the lanthanum ruthenium zinc carbide LaRu2Zn2C in P4/mmm, no. 123 was studied in r²SCAN, where its volume equals 15.8 Å³/atom. Within GGA-PBEsol, the magnesium lead selenide MgPb2Se3 in P-3m1, no. 164 ((0001) in-plane biaxial strain of +2.4%) is found to have an electron effective mass of 0.12 m_e. Al2InGaNSb3 in Amm2, no. 38 was studied in r²SCAN (remark: doubtful: the gap is so narrow that the bands may be inverted), where its hole mass (harmonic mean over directions) equals 0.459 m_e. the cadmium mercury telluride CdHg5Te6 in P3m1, no. 156 ([0001] axis strained uniaxially by +0.8%) was studied in GGA-PBEsol, where its lowest optical phonon at the zone centre (negative if imaginary) equals 15.05 cm⁻¹. Within DD-RSH-CAM, InSCl in P21/m, no. 11 is found to have a calculated band gap of 4.42 eV. Within rigid-ion Morse (force field), CaZrGeO5 in C2/c, no. 15 is found to have a volume of 13.7 Å³/atom. Within MS1, CsNa2BN2 in I4/mmm, no. 139 is found to have an electron effective mass of 0.37 m_e. Within vdW-DF3-opt2, the niobium boride NbB3 in R-3m, no. 166 is found to have a formation energy of -0.40 eV/atom. Within r2SCAN+SOC, BaSr3Ni4Si4 in I4mm (at 3 GPa) is found to have a volume of 20.7 Å³/atom. Within TM, La2Ir2Cu in Immm is found to have a density of states within about 0.2 eV of the Fermi level of 0.631 states/eV per atom. MoSTe in R3m, no. 160 ((0001) in-plane biaxial strain of -1%) was studied in GW (G0W0 from r2SCAN), where its calculated smallest direct gap equals 1.946 eV. AgCu2AsSe4 in Pmn21, no. 31 (constrained to the AgCu2AsS4 lattice) was studied in GGA-PBEsol, where its lowest optical phonon at the zone centre (negative if imaginary) equals -55.12 cm⁻¹. Zn2SnSiO6 in R3, no. 146 ((11-20) in-plane biaxial strain of +3.6%) was studied in r²SCAN, where its static dielectric constant equals 21.8. Within HISS, the Ag-In compound Ag6In in C2/m, no. 12 is found to have a volume of 18.2 Å³/atom. Hf4PtS6Se4 in P3m1 was studied in BEEF-vdW, where its volume equals 25.0 Å³/atom. Within GGA-PBEsol, CdZn3Se2Te2 in R3m, no. 160 ([11-20] axis strained uniaxially by +0.75%) is found to have a volume of 26.6 Å³/atom.